Simulation summary

| Formula | Case | Theory | Remark | Result |
|---|---|---|---|---|
| the reaction HCHO* → CH2* + O* on Mo(321) | - | harmonic transition-state theory on r2SCAN+rVV10//rev-vdW-DF2 | the same calculation in rev-vdW-DF2 missed its lab check on barriers | decadic logarithm of the forward rate coefficient in s⁻¹ at 200 °C 10.8; decadic logarithm of the forward rate coefficient in s⁻¹ at 300 °C 11.2; decadic logarithm of the forward rate coefficient in s⁻¹ at 400 °C 11.5; 300 °C reverse rate constant per site at unit coverages, log10(k/s⁻¹) -2.7; log10 of the fraction of gas-phase collisions with the surface that lead to reaction at 300 °C 0.0 |
| elementary step CH3C(O)2CHC(C)O* + * → CH3C(CH)(O)O* + CCO* on Ru(10-11) | - | harmonic transition-state theory on rev-vdW-DF2 | this method missed its lab check on barriers | decadic logarithm of the forward rate coefficient in s⁻¹ at 200 °C 2.0; decadic logarithm of the forward rate coefficient in s⁻¹ at 300 °C 4.2; decadic logarithm of the forward rate coefficient in s⁻¹ at 400 °C 5.7; 300 °C reverse rate constant per site at unit coverages, log10(k/s⁻¹) 1.3 |
| decomposition of adsorbed RhCl(PF3) to adsorbed RhCl and adsorbed PF3 on Rh(111) with 6.0 preadsorbed O atoms per nm² | 1.01 nm² surface supercell | harmonic transition-state theory on r2SCAN+rVV10//rev-vdW-DF2 | the same calculation in rev-vdW-DF2 missed its lab check on clean surfaces' barriers; the barrier may be too high, as the path starts above the reactants' lowest state; the layer rearranges into a higher form than its reference, and a lower one may exist; the barrier may be too low, as DFT didn't follow the whole path; the slab's lower magnetic state isn't used | decadic logarithm of the forward rate coefficient in s⁻¹ at 200 °C 4.3; decadic logarithm of the forward rate coefficient in s⁻¹ at 300 °C 5.8; decadic logarithm of the forward rate coefficient in s⁻¹ at 400 °C 6.8; 300 °C reverse rate constant per site at unit coverages, log10(k/s⁻¹) 0.8 |
| surface reaction CH3C(O)O* + O* ⟶ CH2C(O)O* + OH* on the Ir(211) slab | - | harmonic transition-state theory on r2SCAN+rVV10//rev-vdW-DF2 | the same calculation in rev-vdW-DF2 missed its lab check on barriers | log10 k_fwd (s⁻¹ per site, unit coverages) at 200 °C -9.7; log10 k_fwd (s⁻¹ per site, unit coverages) at 300 °C -6.0; log10 k_fwd (s⁻¹ per site, unit coverages) at 400 °C -3.4; 300 °C reverse rate constant per site at unit coverages, log10(k/s⁻¹) -0.6 |
| cyclo[CH(SiI3)CHCHCHCH]_ads → Cp_ads + SiI3_ads on PtSi(011) (Si termination, b < a < c) | - | harmonic transition-state theory on RPBE//rev-vdW-DF2 | - | decadic logarithm of the forward rate coefficient in s⁻¹ at 200 °C 1.5; decadic logarithm of the forward rate coefficient in s⁻¹ at 300 °C 3.7; decadic logarithm of the forward rate coefficient in s⁻¹ at 400 °C 5.3; log10 of the fraction of gas-phase collisions with the surface that lead to reaction at 300 °C -9.7 |